Relaxed structures from a DFT study of Al on In's site at the In core of the 30° Shockley partial in InP (F-43m)

They can include metastable forms and reference structures, such as a clean host or a free molecule. Learned potentials proposed many of the starting structures, and made any amorphous part.

The defect in the dipole's cell (AlIn287P288), relaxed in r2SCAN:
576
Lattice="22.3452 -20.4671 0.9988 21.172 20.4671 -0.9253 0 0 16.707" pbc="T T T"
P 13.006 9.791 -0.405
In 27.551 7.218 -0.25
P 27.513 9.773 -0.255
In 15.432 10.641 -0.282
In 29.912 10.627 -0.344
P 15.46 13.204 -0.264
P 17.896 6.387 -0.228
P 25.145 6.369 -0.193
In 20.315 7.226 -0.191
P 20.284 9.781 -0.209
In 22.698 10.627 -0.203
P 22.699 13.183 -0.166
In 17.888 14.043 -0.178
In 25.105 14.033 -0.199
In 25.225 3.813 -0.126
P 17.964 16.6 -0.088
P 25.13 16.589 -0.118
In 20.386 17.472 -0.064
In 15.861 0.44 0.035
In 22.944 0.411 0.026
P 13.524 -0.483 0.14
In 27.99 -2.975 0.241
In 13.549 -3.039 0.293
P 30.528 -7.229 0.393
P 32.973 -3.734 0.369
In 11.177 -6.575 0.483
In 32.947 -6.314 0.485
P 11.227 -4.058 0.494
P 8.739 -7.296 0.618
In 6.348 -3.011 0.737
In 35.418 -2.917 0.838
P 6.396 -0.446 0.87
In 4.062 0.467 0.988
P 42.951 -0.436 1.085
In 40.551 0.428 1.14
P 4.407 3.002 1.243
P 35.722 -0.399 1.29
In 6.859 3.832 1.304
P 6.921 6.388 1.42
In 35.899 3.863 1.483
P 9.977 -0.642 1.631
P 33.448 3.212 1.577
P 35.969 6.42 1.554
In 9.359 7.206 1.617
P 11.893 2.92 1.718
In 31.146 7.266 1.699
P 31.132 9.814 1.727
In 11.794 10.675 1.664
In 14.303 3.826 1.844
P 14.244 6.383 1.763
P 28.76 6.38 1.832
In 16.669 7.231 1.849
P 16.652 9.789 1.817
In 26.312 10.623 1.841
In 28.872 3.819 1.864
P 21.526 6.375 1.905
In 23.939 7.22 1.895
P 23.904 9.777 1.883
In 19.073 10.632 1.877
P 19.091 13.19 1.913
P 26.305 13.18 1.875
In 21.506 14.045 1.931
P 31.259 -0.443 1.982
P 19.189 2.975 1.956
P 26.459 2.974 1.956
In 21.604 3.819 1.974
P 21.566 16.603 2.021
In 23.977 17.468 1.996
P 24.162 -0.443 2.123
In 12.245 0.408 2.142
In 19.352 0.425 2.137
In 26.555 0.421 2.103
In 33.527 0.699 2.077
In 21.925 -16.622 2.242
P 16.95 -0.429 2.186
P 19.516 -17.482 2.284
P 22.002 -14.064 2.331
In 24.418 -13.213 2.338
In 21.991 -6.395 2.339
P 21.925 -3.839 2.265
In 17.103 -2.983 2.299
In 24.338 -2.994 2.274
In 17.193 -13.198 2.392
P 24.443 -10.653 2.37
P 17.198 -10.644 2.425
In 19.605 -9.797 2.374
In 26.864 -9.807 2.416
P 19.58 -7.241 2.358
P 26.855 -7.248 2.385
In 14.751 -6.41 2.446
P 14.709 -3.852 2.408
P 29.234 -3.834 2.358
In 31.654 -2.939 2.394
In 29.277 -6.392 2.459
In 9.963 -3.108 2.476
P 31.727 -10.686 2.562
In 12.373 -9.828 2.565
P 12.356 -7.277 2.608
P 34.163 -7.216 2.6
In 7.535 -6.445 2.715
In 36.6 -6.398 2.821
P 7.56 -3.892 2.775
In 7.825 0.427 2.802
P 36.661 -3.841 2.905
In 39.108 -3.01 3.009
P 2.975 -0.439 3.094
In 0.585 0.435 3.146
P 39.42 -0.468 3.238
In 37.036 0.36 3.359
P 8.135 2.927 3.377
P 37.077 2.953 3.55
In 10.592 3.724 3.745
P 10.584 6.308 3.728
In 34.776 7.263 3.656
In 32.387 3.99 3.782
P 32.346 6.518 3.799
In 13.001 7.213 3.834
P 13.005 9.787 3.772
In 29.929 10.643 3.829
In 27.558 7.23 3.921
P 27.526 9.787 3.919
In 15.432 10.633 3.899
P 15.459 13.195 3.92
P 15.527 2.97 3.97
P 30.045 2.97 3.967
In 17.954 3.819 4.027
In 25.241 3.822 4.037
P 17.887 6.376 3.95
P 25.153 6.378 3.983
In 20.307 7.223 3.986
P 20.285 9.781 3.968
In 22.7 10.633 3.973
P 22.713 13.193 4.01
In 17.884 14.037 4.006
In 25.123 14.05 3.976
In 30.148 0.393 4.127
P 22.832 2.972 4.067
P 17.949 16.594 4.103
P 25.19 16.613 4.058
In 20.369 17.462 4.121
P 20.584 -0.436 4.215
P 27.751 -0.447 4.209
In 15.661 0.424 4.235
In 22.978 0.42 4.206
P 23.126 -17.474 4.328
In 25.547 -16.613 4.336
In 20.721 -2.989 4.349
In 18.296 -16.63 4.38
P 25.627 -14.056 4.431
In 20.794 -13.211 4.425
P 23.207 -7.243 4.435
In 18.378 -6.395 4.449
P 18.319 -3.841 4.381
P 25.566 -3.845 4.38
In 27.985 -2.991 4.42
P 13.221 -0.438 4.368
P 18.386 -14.067 4.467
In 28.052 -13.209 4.5
P 20.811 -10.65 4.46
P 28.09 -10.647 4.516
In 16.001 -9.801 4.524
In 23.225 -9.801 4.455
P 15.975 -7.249 4.518
In 25.627 -6.401 4.462
P 32.991 -3.726 4.541
In 13.476 -2.99 4.474
P 13.603 -10.66 4.62
In 30.518 -9.795 4.629
P 30.533 -7.221 4.566
In 11.114 -6.365 4.669
In 32.953 -6.31 4.657
P 11.058 -3.773 4.687
P 8.735 -7.268 4.794
In 6.434 -3.003 4.905
In 35.461 -2.965 5
P 6.738 -0.442 4.995
In 33.6 0.677 4.955
In 4.291 0.426 5.132
P 42.912 -0.448 5.289
In 40.532 0.43 5.363
P 4.441 2.982 5.409
P 35.824 -0.464 5.451
In 6.881 3.816 5.462
P 6.932 6.378 5.583
In 35.949 3.899 5.659
P 35.981 6.446 5.735
P 33.568 3.095 5.846
In 9.363 7.207 5.785
In 11.794 10.675 5.839
P 11.843 2.885 5.925
P 14.23 6.36 5.946
In 31.143 7.292 5.905
P 31.13 9.835 5.916
In 14.275 3.795 6.034
In 28.829 3.829 6.033
P 28.761 6.388 6.007
In 16.658 7.218 6.027
P 16.648 9.779 5.998
In 26.31 10.619 6.014
P 19.194 2.977 6.126
P 26.432 2.969 6.14
In 21.607 3.822 6.141
P 21.526 6.376 6.078
In 23.937 7.221 6.067
P 23.902 9.776 6.058
In 19.071 10.626 6.055
P 19.094 13.185 6.091
P 26.299 13.174 6.056
In 21.509 14.043 6.106
P 31.522 -0.358 6.199
P 21.573 16.602 6.192
In 23.983 17.476 6.157
P 16.966 -0.437 6.282
P 24.171 -0.441 6.313
In 19.359 0.426 6.271
In 26.569 0.416 6.288
In 21.918 -16.615 6.421
P 19.507 -17.476 6.46
P 22 -14.057 6.509
In 24.414 -13.199 6.517
P 24.446 -10.641 6.547
P 19.584 -7.235 6.542
In 21.996 -6.392 6.521
P 14.71 -3.858 6.534
P 21.93 -3.837 6.451
P 29.265 -3.812 6.529
In 17.102 -2.989 6.455
In 24.344 -2.993 6.455
In 17.21 -13.187 6.568
P 17.205 -10.634 6.609
In 19.613 -9.791 6.555
In 26.869 -9.796 6.596
P 26.868 -7.234 6.561
In 14.758 -6.414 6.604
In 29.293 -6.376 6.634
In 31.683 -2.889 6.56
In 12.104 0.401 6.564
P 31.728 -10.685 6.735
In 12.376 -9.828 6.699
P 12.36 -7.279 6.697
P 34.161 -7.217 6.775
In 7.529 -6.458 6.903
In 9.928 -3.106 6.916
In 36.6 -6.411 7.007
P 7.529 -3.91 6.995
P 36.657 -3.852 7.1
In 39.096 -2.999 7.198
P 3.012 -0.429 7.191
In 7.683 0.444 7.229
In 0.617 0.437 7.282
P 39.339 -0.447 7.443
In 36.96 0.458 7.529
P 8.091 2.964 7.578
P 9.934 -0.632 7.742
P 37.104 3.008 7.743
In 34.769 7.286 7.832
In 10.561 3.744 7.941
In 32.377 3.911 7.945
P 10.575 6.323 7.907
P 13.005 9.792 7.948
P 32.361 6.458 7.972
In 12.997 7.219 8.011
In 29.91 10.637 8.016
P 15.559 2.976 8.143
P 30.017 3.001 8.144
P 17.895 6.388 8.127
In 27.546 7.222 8.097
P 20.286 9.781 8.146
P 27.513 9.777 8.096
In 15.433 10.636 8.079
P 15.461 13.199 8.106
In 30.21 0.453 8.234
P 22.81 2.966 8.244
In 17.974 3.837 8.2
In 25.214 3.819 8.218
P 25.141 6.374 8.158
In 20.315 7.226 8.163
In 22.7 10.626 8.151
P 22.701 13.182 8.189
In 17.887 14.045 8.181
In 25.107 14.032 8.155
P 25.132 16.587 8.237
P 17.96 16.604 8.278
In 20.385 17.471 8.296
P 20.535 -0.432 8.393
P 27.819 -0.435 8.372
In 15.859 0.442 8.389
In 22.94 0.413 8.377
P 23.13 -17.473 8.499
In 25.555 -16.615 8.497
In 20.703 -2.984 8.524
P 13.523 -0.482 8.493
In 18.339 -16.616 8.574
P 18.394 -14.057 8.649
P 25.63 -14.057 8.598
In 20.802 -13.204 8.607
P 20.82 -10.645 8.639
In 23.234 -9.796 8.635
P 23.219 -7.238 8.613
In 18.364 -6.39 8.627
In 25.638 -6.392 8.639
P 18.296 -3.833 8.559
P 25.585 -3.835 8.556
In 13.549 -3.038 8.647
In 28.009 -2.985 8.592
In 28.059 -13.222 8.667
P 28.09 -10.656 8.691
In 15.987 -9.794 8.702
P 15.956 -7.237 8.699
P 30.526 -7.227 8.746
P 32.965 -3.745 8.721
P 13.576 -10.627 8.798
In 30.516 -9.802 8.805
In 11.178 -6.573 8.838
In 32.947 -6.33 8.837
P 11.228 -4.056 8.847
P 8.738 -7.288 8.974
In 6.35 -3.012 9.092
In 35.415 -2.998 9.179
P 6.399 -0.448 9.227
In 4.067 0.467 9.347
P 42.954 -0.437 9.452
In 40.557 0.429 9.526
P 35.716 -0.451 9.584
P 4.407 3.003 9.596
In 6.86 3.833 9.657
P 6.921 6.389 9.774
In 35.978 3.904 9.865
P 35.97 6.447 9.908
P 9.979 -0.642 9.985
In 33.552 0.67 10.022
In 9.36 7.206 9.97
In 11.794 10.675 10.019
P 11.894 2.92 10.071
P 33.553 3.152 10.091
P 14.244 6.384 10.117
In 31.149 7.276 10.071
P 31.133 9.823 10.088
In 14.304 3.826 10.198
In 28.808 3.841 10.231
P 28.758 6.395 10.181
In 16.669 7.23 10.205
In 23.937 7.22 10.249
P 16.653 9.788 10.177
P 23.905 9.777 10.237
In 19.074 10.632 10.232
In 26.313 10.623 10.195
P 26.307 13.179 10.229
P 19.19 2.976 10.31
P 26.42 2.968 10.309
In 21.605 3.82 10.329
P 21.526 6.375 10.259
P 19.093 13.19 10.268
In 21.507 14.043 10.286
P 31.37 -0.438 10.408
In 26.57 0.415 10.435
P 21.568 16.601 10.377
In 23.979 17.466 10.351
P 16.947 -0.428 10.539
P 24.172 -0.443 10.461
In 12.246 0.409 10.497
In 19.348 0.426 10.488
In 21.927 -16.619 10.604
P 21.93 -3.838 10.616
In 24.344 -2.993 10.626
P 19.515 -17.478 10.658
P 22.004 -14.06 10.688
In 17.205 -13.189 10.748
In 24.42 -13.209 10.694
P 24.446 -10.649 10.725
In 19.61 -9.793 10.728
P 19.583 -7.238 10.711
P 26.863 -7.24 10.74
In 21.995 -6.393 10.692
P 29.253 -3.821 10.717
In 17.102 -2.982 10.653
P 17.202 -10.637 10.778
In 26.868 -9.802 10.771
In 14.752 -6.408 10.801
In 29.287 -6.386 10.818
P 14.709 -3.85 10.762
In 9.964 -3.108 10.831
In 31.691 -2.979 10.787
P 31.726 -10.685 10.915
In 12.375 -9.825 10.921
P 12.357 -7.274 10.962
P 34.159 -7.216 10.958
In 7.537 -6.445 11.074
P 7.562 -3.892 11.131
In 36.591 -6.387 11.185
In 7.829 0.427 11.156
P 36.636 -3.825 11.287
In 39.084 -2.996 11.364
P 2.978 -0.441 11.451
In 0.589 0.434 11.508
P 39.314 -0.441 11.579
In 36.926 0.437 11.749
P 8.136 2.928 11.729
P 37.067 3.005 11.962
In 34.765 7.252 12.024
In 10.594 3.726 12.098
P 10.585 6.31 12.081
P 32.348 6.461 12.145
P 13.005 9.789 12.127
In 13.001 7.215 12.188
In 29.932 10.638 12.194
P 15.528 2.969 12.324
P 29.991 2.991 12.318
In 32.352 3.915 12.256
P 17.888 6.374 12.305
P 25.152 6.377 12.336
In 20.308 7.221 12.342
In 27.555 7.233 12.278
P 20.287 9.779 12.322
P 27.525 9.788 12.275
In 15.429 10.642 12.254
In 22.701 10.631 12.328
P 15.453 13.206 12.279
In 25.125 14.049 12.331
P 22.83 2.97 12.424
In 17.956 3.817 12.382
In 25.237 3.822 12.407
P 22.715 13.191 12.364
In 17.88 14.045 12.355
P 17.94 16.602 12.449
P 25.192 16.611 12.411
P 27.754 -0.443 12.539
In 22.975 0.417 12.543
In 30.145 0.446 12.492
In 20.362 17.463 12.471
P 20.581 -0.439 12.561
In 15.661 0.424 12.59
P 23.13 -17.475 12.685
In 25.55 -16.613 12.691
P 18.318 -3.843 12.734
P 25.568 -3.843 12.732
In 20.72 -2.991 12.7
P 13.222 -0.439 12.722
In 18.304 -16.619 12.762
P 18.384 -14.059 12.828
P 25.627 -14.056 12.786
In 20.794 -13.207 12.782
P 20.81 -10.648 12.816
In 23.225 -9.8 12.81
P 23.207 -7.242 12.789
In 18.375 -6.399 12.802
In 25.627 -6.4 12.816
In 13.476 -2.991 12.829
In 27.988 -2.985 12.778
In 28.052 -13.21 12.853
P 28.089 -10.648 12.871
In 15.996 -9.807 12.88
P 15.973 -7.254 12.872
P 30.53 -7.225 12.926
P 32.988 -3.738 12.931
P 13.598 -10.669 12.974
In 30.517 -9.797 12.983
In 11.115 -6.368 13.026
In 32.95 -6.316 13.022
P 11.059 -3.775 13.042
P 8.736 -7.272 13.153
In 6.436 -3.003 13.259
P 6.741 -0.442 13.349
In 35.435 -2.863 13.372
In 4.295 0.426 13.487
P 42.879 -0.445 13.631
P 35.545 -0.331 13.731
In 40.489 0.424 13.697
P 4.445 2.981 13.762
In 6.884 3.816 13.815
P 6.933 6.379 13.937
In 35.848 3.879 14.083
P 35.961 6.43 14.101
In 9.364 7.207 14.139
In 11.795 10.677 14.195
P 11.843 2.885 14.279
P 14.23 6.36 14.299
In 31.156 7.251 14.264
P 16.648 9.78 14.348
P 31.135 9.801 14.271
P 33.447 3.121 14.378
In 14.276 3.795 14.387
In 28.848 3.835 14.443
P 21.528 6.373 14.433
P 28.757 6.39 14.36
In 16.658 7.218 14.38
In 23.939 7.218 14.424
P 23.902 9.774 14.413
In 19.071 10.628 14.406
In 26.31 10.617 14.37
P 19.093 13.187 14.438
P 26.299 13.172 14.411
P 19.195 2.973 14.482
P 26.446 2.971 14.503
In 21.608 3.818 14.5
In 21.508 14.044 14.456
P 21.572 16.603 14.54
In 23.983 17.476 14.507
P 16.969 -0.44 14.636
P 31.348 -0.413 14.55
In 19.364 0.423 14.624
In 26.542 0.415 14.615
P 24.15 -0.446 14.653
P 19.511 -17.485 14.824
In 21.918 -16.618 14.778
P 21.925 -3.841 14.803
In 17.101 -2.993 14.809
In 24.338 -2.996 14.806
P 21.996 -14.061 14.864
In 17.19 -13.199 14.931
In 24.41 -13.204 14.871
P 24.44 -10.647 14.901
In 19.603 -9.798 14.91
P 19.578 -7.241 14.896
P 26.854 -7.247 14.917
In 21.99 -6.397 14.874
P 14.709 -3.864 14.888
P 29.233 -3.836 14.891
In 31.642 -2.916 14.939
In 12.105 0.401 14.918
P 17.195 -10.644 14.965
In 26.862 -9.805 14.951
In 14.755 -6.42 14.959
In 29.276 -6.393 14.995
P 31.729 -10.685 15.089
In 12.374 -9.84 15.057
P 12.359 -7.289 15.052
P 34.161 -7.216 15.134
In 7.529 -6.458 15.259
In 9.928 -3.107 15.27
In 33.58 0.655 15.347
In 36.589 -6.372 15.356
P 7.529 -3.91 15.35
P 36.637 -3.81 15.452
In 39.087 -2.997 15.547
P 3.004 -0.428 15.537
In 0.606 0.435 15.62
In 7.684 0.445 15.582
P 39.3 -0.446 15.777
In 36.885 0.398 15.829
P 8.091 2.964 15.932
P 9.934 -0.633 16.095
P 37.085 2.965 16.098
In 34.731 7.243 16.199
In 10.562 3.745 16.294
Al 32.363 3.963 16.318
P 10.575 6.323 16.26
P 32.333 6.346 16.332
In 12.997 7.219 16.364
P 15.558 2.974 16.497
P 30.153 3.036 16.491
In 30.106 0.442 16.58
P 22.818 2.964 16.602
In 17.973 3.835 16.553
P 20.537 -0.435 16.748
P 27.728 -0.429 16.722
P 23.135 -17.477 16.85
In 25.558 -16.616 16.85
In 18.303 -16.63 16.92
P 18.292 -3.839 16.913
P 25.571 -3.839 16.91
In 20.7 -2.989 16.878
P 18.385 -14.068 17.002
P 25.63 -14.059 16.951
In 20.791 -13.212 16.96
In 28.059 -13.223 17.02
P 20.813 -10.652 16.992
P 28.091 -10.658 17.044
In 23.226 -9.802 16.989
P 23.211 -7.244 16.966
In 18.356 -6.398 16.981
In 25.629 -6.396 16.993
In 15.97 -9.813 17.058
P 15.949 -7.252 17.053
P 13.56 -10.66 17.155
In 30.517 -9.802 17.159
